crystal & space group & case & theory & remark & result \\
\hline
α-cristobalite SiO$_2$(101) slab bearing 4.9 single silanols (≡Si-OH) per square nanometer of surface & - & band of the Si-O stretch of O bonded to Al and Si (mixed with the Al-O stretch of O bonded to Al and Si; one mode per cell) at the reacting site after the step O-SiMe3* + AlMe3 → O-AlMe2* + SiMe4 (earlier: SiMe3(NMe2) binds at O-H and loses NMe2 as HNMe2), slab model with a cell area of 1.6 nm² & DFT (PBEsol) & such values missed their lab check in r2SCAN+rVV10; the product may have lower forms & harmonic wavenumber 1067 cm-1 \\
the reaction H2O* + I* → HI* + OH* on Mo/Si-terminated tetragonal MoSi2(110) & - & - & harmonic transition-state theory on optB88-vdW//rev-vdW-DF2 & the same calculation in rev-vdW-DF2 missed its lab check on barriers & log10 of the forward rate constant in s⁻¹ (200 °C, per site at unit coverages) 3.3; log10 of the forward rate constant in s⁻¹ (300 °C, per site at unit coverages) 4.7; log10 of the forward rate constant in s⁻¹ (400 °C, per site at unit coverages) 5.7; log10 of the backward rate constant in s⁻¹ (300 °C, per site at unit coverages) 11.7 \\
amorphous multicomponent oxide with In, Ga and Zn cations in a mole ratio of 3:2:1 & - & In atom (bonded to 6 O; 3.58 Å from the defect) at an O vacancy holding one H (charge -1; as H on metal; the missing O was bonded to 1 In, 2 Ga and 1 Zn; nearest metals Ga at 1.8 Å, In at 1.9 Å, Ga at 2.3 Å, Zn at 2.3 Å and Ga at 3.5 Å) & r2SCAN meta-GGA & not checked against measurements; a learned potential made the glass; metals trap two of the electrons, and in HSE06 such forms are almost never as stable as charge +1; without the cell's charged background, about 0.2 eV higher per unit of positive charge; with the core hole its sign may differ & initial-state In 1s binding-energy shift (relative to its element's mean in the defect-free film) 0.22 eV; initial-state In 1s binding-energy shift (relative to the same atom without the defect) 0.04 eV \\
hydroxylated m-HfO$_2$($\bar{1}$11) with terminal and bridging OH coverages of 2.3 and 2.3 nm⁻² & - & surface O atom (bonded to 2 Hf, and to S of the adsorbate; accepting an H bond from O; 0.5 Å below the adsorbate-free surface's top heavy atom) beside reacted SF4 (split into F3S (on O) and F (on Hf)), coverage = 0.76/nm2 & HSE06 ΔSCF on r2SCAN+rVV10 geometries & its lab check passed, but had no case like this; other products may be lower & core-level O 1s binding energy (from the vacuum level of the adsorbate-free surface, calibrated to one measured line) 536.24 eV; core-level O 1s binding-energy shift (relative to the substrate's own line) 1.04 eV \\
stibnite Sb2S3 & Pnma & interstitial N & DD-RSH-CAM & - & distance from the N atom to its nearest neighbour, S (charge +5) 1.60 Å; distance from the N atom to its nearest neighbour, S (charge +4) 1.64 Å; distance from the N atom to its nearest neighbour, S (charge +3) 1.68 Å; distance from the N atom to its nearest neighbour, S (charge -1) 1.68 Å; distance from the N atom to its nearest neighbour, Sb (charge -3) 2.02 Å \\
an O vacancy with added H near the interface of amorphous Al2O3 on β-Ga2O3(-201) & - & 0.7 Å into the amorphous Al2O3 from interface 2 & HSE06 hybrid DFT & one site in one model; not checked against measurements & binding energy (positive if bound) relative to a free H atom (charge +1 before and after) 3.40 eV; binding energy (positive if bound) relative to a free H atom (Fermi level at the CBM of β-Ga2O3) 2.90 eV \\
AlCl/Rh(100) & - & periodic surface cell of 1.16 square nanometres & optB88-vdW//rev-vdW-DF2 & not checked against measurements; lies above a mixture of thinner and denser layers in rev-vdW-DF2 & mean adsorption energy per adsorbate (negative if bound) (3.4 per nm²) -3.81 eV; mean adsorption energy per adsorbate (negative if bound) (5.2 per nm²) -3.84 eV; mean adsorption energy per adsorbate (negative if bound) (12.0 per nm²) -3.10 eV \\
ZnSe (F-43m) at 6.25% I occupancy of the Se site (1.4×10²¹ I atoms per cm³) & - & neutral dopants arranged periodically, fixed undoped r2SCAN cell, without spin-orbit interaction & TASK on r2SCAN geometries & the same calculation in HSE06 missed its lab check & calculated change in the band gap on doping (between the host-like band edges) -0.020 eV \\
alpha-Ga$_2$O$_3$ & - & Mn$_\text{Ga}$, 1 × 10^20 defects per cm^3, each with charge +1 and 3 unpaired electrons, no phonon scattering by free carriers & r2SCAN + T-matrix and Boltzmann transport & this method missed its lab check on dopants that give free carriers; the defect's scattering is probably a little low; leaves out scattering by the defect's spin or reorientation & lattice thermal conductivity at 300 K (perpendicular to c) 15.5 W/(m K); lattice thermal conductivity at 300 K (along c) 16.4 W/(m K) \\
diffusion of the pair of substitutional Ru and a vacancy on Ni sites along the Σ5 (310)[001] symmetric tilt grain boundary in CsCl-type NiAl & - & - & RPBE & not checked against measurements; a lower path may exist & migration barrier (along [001]) 2.36 eV; migration barrier (along [1-30]) 3.92 eV; migration barrier in the easiest direction minus the bulk's -0.78 eV; migration barrier in the easiest direction minus the bulk's, plus the segregation energy -1.08 eV \\
amorphous multicomponent oxide with In, Ga and Zn cations in a mole ratio of 2:1:3 & - & O atom (neighbours Ga at 1.86 Å (which has 4 O), Zn at 1.89 Å (4 O), Zn at 2.02 Å (4 O); 3.76 Å from the defect) at an O vacancy holding one H (charge -1; as H on metal; the missing O was bonded to 2 In and 1 Ga; nearest metals Ga at 2.0 Å, In at 2.4 Å, In at 2.4 Å, Zn at 3.1 Å and Ga at 3.1 Å) & HSE06 ΔSCF on r2SCAN geometries & not checked against measurements; a learned potential made the glass; it may ionize in a larger cell; metals trap two of the electrons, and in HSE06 such forms are almost never as stable as charge +1; includes a lasting rearrangement of the glass; without the cell's charged background, about 0.2 eV higher per unit of positive charge & core-level O 1s binding-energy shift (relative to its element's mean in the defect-free film) -0.13 eV \\
bare Pd(111) surface & - & surface Pd atom (bonded to 9 Pd, and to Si and Cl of the adsorbate; 0.2 Å above the adsorbate-free surface's top heavy atom) beside reacted Si2Cl6 (split into Cl3Si (on Pd), 2 × Cl (on Pd) and ClSi (on Pd)), coverage = 0.95/nm2 & r2SCAN on r2SCAN+rVV10 geometries & other products may be lower & Bader charge of Pd (ground state) -0.17 e; Bader charge of Pd (with the core hole, counting its charge) 0.10 e \\